DFT results

Sb2Se in C2/m by r²SCAN+rVV10 => real relative permittivity (n² − k²) at 633 nm -12, imaginary dielectric function ε2(633 nm) 28
ZrPdCuAl in F-43m, No. 216 by r²SCAN => real relative permittivity (n² − k²) at 633 nm -1.1, imaginary dielectric function ε2(633 nm) 13
Zn6Ga2Al in P-1, No. 2 by r²SCAN => real relative permittivity (n² − k²) at 633 nm -34, imaginary dielectric function ε2(633 nm) 26
C15 SmRu2 by r²SCAN => real relative permittivity (n² − k²) at 633 nm -23, imaginary dielectric function ε2(633 nm) 40
Zr6N5 in C2/m, No. 12 by r²SCAN => real relative permittivity (n² − k²) at 633 nm -15, imaginary dielectric function ε2(633 nm) 24
Pd3Ag4Au2 in C2/m, No. 12 by r²SCAN => real relative permittivity (n² − k²) at 633 nm -7.3, imaginary dielectric function ε2(633 nm) 15
Y6Rh5Ir in Cmmm, No. 65 by r²SCAN => real relative permittivity (n² − k²) at 633 nm -5.6, imaginary dielectric function ε2(633 nm) 9.2
NiIrSi2 in Pmc21, No. 26 by r²SCAN => real relative permittivity (n² − k²) at 633 nm 8.8, imaginary dielectric function ε2(633 nm) 19
La4YSe5 in I4/m, No. 87 by r²SCAN+rVV10 => real relative permittivity (n² − k²) at 633 nm -1.9, imaginary dielectric function ε2(633 nm) 2.6
CaY2Pd3 in P4/mmm by r²SCAN => real relative permittivity (n² − k²) at 633 nm -8.3, imaginary dielectric function ε2(633 nm) 8.6
Y8Ge3PTe4 in R-3m, No. 166 by r²SCAN+rVV10 => real relative permittivity (n² − k²) at 633 nm 7.5, imaginary dielectric function ε2(633 nm) 11
La4Sb2AsP in P2/m, No. 10 by r²SCAN+rVV10 => real relative permittivity (n² − k²) at 633 nm 7.3, imaginary dielectric function ε2(633 nm) 8.2
Y4Pd3Au in Pmm2, No. 25 by r²SCAN => real relative permittivity (n² − k²) at 633 nm -3.5, imaginary dielectric function ε2(633 nm) 14
TiMo2Ga in Ama2, No. 40 by r²SCAN => real relative permittivity (n² − k²) at 633 nm 2.5, imaginary dielectric function ε2(633 nm) 30
W2Rh3Ir3 in P-6m2 by r²SCAN => real relative permittivity (n² − k²) at 633 nm 20, imaginary dielectric function ε2(633 nm) 36
La3Mg4Ir4 in Immm by r²SCAN => real relative permittivity (n² − k²) at 633 nm -1.3, imaginary dielectric function ε2(633 nm) 27